First-principles data

Compound, Symmetry, Case, Theory, Remark, Result
rhombohedral Al2 As2 Ca3 Se2, R-3m, -, r2SCAN+rVV10, -, bulk modulus 60 GPa
tetragonal RbNbO₃ (rubidium niobium oxide), P4mm, -, DFT-r2SCAN, -, bulk modulus 62 GPa
orthorhombic perovskite SrZrO₃, Pnma, H interstitial, DFT-r2SCAN, may include the filling of a band, binding energy of one added H atom -2.53 eV
CaHfO3, P42mc, -, DFT-HSE06, -, calculated band gap 5.99 eV
orthorhombic CdSc₂O₄ (cadmium scandium oxide), Cmcm, (130) slab, DFT-r2SCAN, "on (130), C next to Cd, H to Cd and O", barrier to splitting gaseous CH4 in r2SCAN 0.76 eV; barrier to splitting adsorbed CH4 in r2SCAN 0.92 eV; transition-state energy for splitting CH4 in r2SCAN 0.76 eV
orthorhombic intermetallic Sc₂FeRu₂Al, Cmcm, -, DFT-r2SCAN, -, volume 16.0 Å³/atom
Sr2CuZn, P63/mmc, -, r2SCAN+rVV10, -, magnetic moment 0.00 μB/atom
MoSiO5, P2/c, (010) surface, r2SCAN+U+rVV10, -, surface energy 0.32 J/m2
Ba2(O2)5, C2/m, -, r2SCAN+rVV10, -, shear modulus 10 GPa; Young's modulus 27 GPa
tetragonal Ba2 Ca1 H2 Hf1 O4, P4/mbm, -, DFT-r2SCAN, -, density 6.02 g/cm³; cohesive energy 5.47 eV/atom
tetragonal intermetallic Pt₂PdSn, P4/mmm, -, DFT-r2SCAN, -, formation energy -0.45 eV/atom
BaCaW2O8, C2/m, -, DFT-HSE06, -, formation energy -2.64 eV/atom